compound	space group	functional	calculated widest gap in the density of states around EF [eV]	calculated highest occupied to lowest unoccupied eigenvalue gap [eV]
AgF6V	No. 148	HSEsol	2.623	2.623